* hafnium vanadium bromide HfVBr6 (P-31m, #162), neutral Li interstitial, 24 atoms per supercell: CAM-B3LYP calculated widest gap near the Fermi level 2.937 eV, net spin moment of the cell 8 μB, largest spin moment on one atom 2.552 μB
* strontium titanium oxide Sr6TiO8 (Fm-3m, #225), substitutional K on the Sr site, substitution level 1/12: vdW-DF-cx (remark: doubtful: it includes the strain energy of another functional's geometry) substitution energy 4.30 eV